{"formula": "two-layer pseudowollastonite (CaSiO3)", "case": "Nb-on-Si substitution (site 1 of 2), 1 in 6", "xc": "DFT-PBEsol", "remark": "doubtful: two programs disagree under PBEsol", "largest atomic spin magnetic moment [Bohr magnetons]": 0.384}
{"formula": "Nb3SiN", "sg": "Cmcm", "xc": "r2SCAN+rVV10+SOC", "remark": "doubtful: it includes the strain energy of another functional's geometry", "formation energy from the elements [eV atom⁻¹]": -0.97}
{"formula": "Rh2FeS4", "sg": "I41/amd", "case": "Br-on-S substitution, 1 in 16", "xc": "AM05", "DOS within ~0.4 eV of EF [states/eV per atom]": 0.569, "largest atomic spin magnetic moment [Bohr magnetons]": 1.402}
{"formula": "(010)-oriented Ir2CaB2 surface", "sg": "Fddd", "case": "6.9 Å film", "xc": "DFT-PBEsol", "DOS within ~0.2 eV of EF [states/eV per atom]": 0.425}
{"formula": "GeSb4Te7", "sg": "P3m1", "xc": "r2SCAN+rVV10", "lattice parameter a [Å]": 8.536, "unit-cell parameter c [Å]": 24.13}
{"formula": "CaGe3S4", "sg": "Pm", "case": "Sc-on-Ca substitution, 1 in 4", "xc": "DFT-HSE06", "calculated largest eigenvalue gap in the neighborhood of the Fermi level [eV]": 0.983, "calculated HOMO-LUMO energy gap ΔEHL [eV]": 0.000}
{"formula": "Ga2MgTe4", "sg": "R-3m", "case": "atomically thin sheet, 1 layer", "xc": "r2SCAN+rVV10", "VBM depth below vacuum [eV]": 4.69}
{"formula": "(100)-oriented ordered Cd0.6Zn0.4Te surface", "sg": "I-4m2", "case": "8.9 Å film", "xc": "DFT-PBEsol", "VBM depth below vacuum [eV]": 5.20}
{"formula": "ordered Ga0.375Al0.625Sb", "sg": "R3m", "case": "Si-on-Ga substitution (site 2 of 3), 16.7% Si", "xc": "DFT (LDA)", "calculated HOMO-LUMO energy gap ΔEHL [eV]": 0.000}
{"formula": "In2Al6AsSb7", "sg": "P3m1", "case": "neutral Sb-on-In antisite (next to 3 As and 1 Sb), 48-atom cell, from the pure elements", "xc": "DFT-r2SCAN", "ΔEf [eV]": 1.84}
{"formula": "(11-20)-oriented ordered HfSb0.25As0.5P0.25 surface", "sg": "P-6m2", "case": "9.4 Å film", "xc": "DFT-HSE06", "work function Φ [eV]": 3.98}
{"formula": "In4NAs3", "sg": "P21", "case": "Cd-on-In substitution (site 2 of 4), 1 in 16", "xc": "DFT-r2SCAN", "lattice parameter a [Å]": 7.157, "b-axis lattice constant [Å]": 7.120, "unit-cell parameter c [Å]": 7.138, "average bond length at the dopant site (2 nearest neighbors) [Å]": 2.415, "volume change per atom [%]": 0.046}
{"formula": "ordered YSc0.5Al0.5N2", "sg": "I-4", "xc": "PET-OMat-S (machine-learned potential)", "incompressibility [GPa]": 131}
{"formula": "RbNa2AcI6", "sg": "R3", "case": "neutral I vacancy (3-fold site), 30-atom cell, from the pure elements", "xc": "r2SCAN+rVV10", "remark": "doubtful: it includes the strain energy of another functional's geometry", "ΔEf [eV]": 4.22}
{"formula": "Mn8Ge", "sg": "I4/mmm", "xc": "DFT-HSE06", "volume per atom [Å³/atom]": 10.6}
{"formula": "Sn3SiO8", "sg": "P-4m2", "xc": "DFT-r2SCAN", "electron effective mass m* [mₑ]": 0.39}
{"formula": "Mo5NbCN5", "sg": "Pm", "xc": "r2SCAN+SOC", "DOS within ~0.4 eV of EF [states/eV per atom]": 0.430}
{"formula": "Sc4SbBi3", "sg": "P2/c", "xc": "PET-MAD-S 1.6 (machine-learned potential)", "volume per atom [Å³/atom]": 26.8}
{"formula": "SrCa2Al", "case": "(110) film, about 8 Å thick (on the ordered crystal's own axes), with La for the outermost Ca", "xc": "rMS-RPBEl", "work function Φ [eV]": 2.74}
{"formula": "ZnSnCdO3", "sg": "P21/m", "xc": "DFT (LDA)", "remark": "doubtful", "hole effective mass mh* harmonically averaged over directions [mₑ]": 0.930}
{"formula": "(010)-oriented ordered Cd0.5Zn0.5Te surface", "sg": "Pmc21", "case": "7.7 Å film", "xc": "DFT-r2SCAN", "VBM depth below vacuum [eV]": 5.45}
{"formula": "(101)-oriented Ag2PdSc3 surface", "sg": "P4/mmm", "case": "9.5 Å film", "xc": "HISS", "calculated VBM–CBM gap [eV]": 0.00}
{"formula": "K3Cu2F7", "sg": "I4/mmm", "case": "neutral F vacancy (site 3 of 3), 24-atom cell", "xc": "DFT-HSE06", "DOS within ~0.4 eV of EF [states/eV per atom]": 0.087, "spin polarisation near the Fermi level [%]": -100, "net magnetic moment of the simulation cell (spin only) [Bohr magnetons]": 3, "largest atomic spin magnetic moment [Bohr magnetons]": 0.701}
{"formula": "(111)-oriented Al3U surface", "sg": "Pm-3m", "case": "9.7 Å film", "xc": "PBEsol+SOC", "remark": "not the ground state; doubtful", "magnetization M [μB per atom]": 0.41}